crystal & space group & system & theory & remark & surface energy [J/m²] \\
\hline
BaCuBSe3 & C2/m & (001) surface, 21.2 Å film & r2SCAN+D4+SOC & doubtful: it includes the strain energy of another functional's geometry & 0.24 \\